Q: What does r2SCAN+rVV10 give for SrCu₂GeSe₄ [Pmn2₁]?
A: The volume per atom is 24 Å^3/atom.